DFT (r2SCAN) predicts that the Si_2Ge≡Ge• dangling bond with added Cl, near the SiO$_2$/relaxed Si$_{0.25}$Ge$_{0.75}$(001) interface (at a depth of 0.9 Å in the Si$_{0.25}$Ge$_{0.75}$ from interface 1) (remark: one site in one model; the site was built around H, so may be tight; a lower structure may be missing; not checked against measurements) has a passivation energy referenced to molecular Cl$_2$ (negative = exothermic, E$_F$ at mid-gap of Si$_{0.25}$Ge$_{0.75}$) of -2.05 eV and a passivation ΔE (exothermic negative) for reaction with HCl giving off 1/2 H$_2$, Fermi level at gap center of Si$_{0.25}$Ge$_{0.75}$ of -1.08 eV.
HISS gives a Ge dangling bond (backed by three Si) with added Cl near the interface of SiO2 on relaxed Si0.75Ge0.25(001) (at a depth of 0.6 Å in the Si$_{0.75}$Ge$_{0.25}$ from interface 2) (remark: one site in one model; the site was built around H, so may be tight; a lower structure may be missing; not checked against measurements) a passivation energy referenced to molecular Cl$_2$ (negative = exothermic, E$_F$ at mid-gap of Si$_{0.75}$Ge$_{0.25}$) of -1.93 eV and a passivation ΔE (exothermic negative) for reaction with HCl giving off 1/2 H$_2$, Fermi level at gap center of Si$_{0.75}$Ge$_{0.25}$ of -0.91 eV.
HISS gives an O vacancy with added Cl near the interface of orthorhombic Hf0.5Zr0.5O2(100) on amorphous Al2O3 (0.7 Å into the amorphous Al2O3 from interface 1) (remark: one site in one model; a lower structure may be missing; not checked against measurements) a reaction energy for defect passivation by Cl$_2$ molecules (negative for exothermic), Fermi level at gap centre of orthorhombic-phase Hf$_{0.5}$Zr$_{0.5}$O$_2$ of 0.06 eV and a passivation reaction energy (negative if exothermic) from HCl, releasing 1/2 H2 (Fermi level at mid-gap of orthorhombic Hf0.5Zr0.5O2) of 1.07 eV.
HISS predicts that an As dangling bond (backed by one As, one Ga and one In) with added Cl near the interface of Al$_2$O$_3$ on As-terminated In$_{0.5}$Ga$_{0.5}$As(001) (In$_{0.5}$Ga$_{0.5}$As side of interface 2 with Al$_2$O$_3$ (lower In$_{0.5}$Ga$_{0.5}$As(001) face, As-terminated), distance 1.3 Å) (remark: one site in one model; the site was built around H, so may be tight; a lower structure may be missing; the passivant also bonds to other atoms; a nearby site is lower; a lower state of another sort isn't counted; not checked against measurements) has a passivation energy referenced to molecular Cl$_2$ (negative = exothermic, E$_F$ at mid-gap of In$_{0.5}$Ga$_{0.5}$As) of -1.14 eV and a passivation ΔE (exothermic negative) for reaction with HCl giving off 1/2 H$_2$, Fermi level at gap center of In$_{0.5}$Ga$_{0.5}$As of -0.12 eV.
HISS gives a Ga dangling bond (backed by three N) with added Cl near the interface of SiO2 on the polar faces of GaN (0.6 Å into the GaN from interface 1, the Ga face, (0001), of GaN against SiO2) (remark: one site in one model; the site was built around H, so may be tight; a lower structure may be missing; the passivant doesn't stay bonded at the defect; the defect moves or rebonds away from this site; not checked against measurements) a passivation energy referenced to molecular Cl$_2$ (negative = exothermic, E$_F$ at mid-gap of GaN) of -1.29 eV and a passivation ΔE (exothermic negative) for reaction with HCl giving off 1/2 H$_2$, Fermi level at gap center of GaN of -0.27 eV.
hybrid DFT (HSE06) gives an O vacancy with added Cl near the interface of monoclinic HfO2(001) on amorphous SiO2 (0.2 Å into the monoclinic HfO2 from interface 1) (remark: one site in one model; the defect moves or rebonds away from this site; includes a wider rearrangement of the stack; its depth differs with its charge; not checked against measurements) a passivation reaction energy (negative if exothermic) exchanging atoms with Cl2 molecules (Fermi level at mid-gap of monoclinic HfO2) of 0.13 eV and a passivation reaction energy (negative if exothermic) from HCl, releasing 1/2 H2 (Fermi level at mid-gap of monoclinic HfO2) of 1.10 eV.
hybrid DFT (HSE06) gives an O vacancy with added Cl near the interface of Al2SiO5 on GaN(0001) (0.8 Å into the amorphous Al2SiO5 from interface 1, the Ga face, (0001), of GaN against Al2SiO5) (remark: one site in one model; a lower structure may be missing; not checked against measurements) a passivation energy referenced to molecular Cl$_2$ (negative = exothermic, E$_F$ at mid-gap of GaN) of -1.32 eV and a passivation ΔE (exothermic negative) for reaction with HCl giving off 1/2 H$_2$, Fermi level at gap center of GaN of -0.34 eV.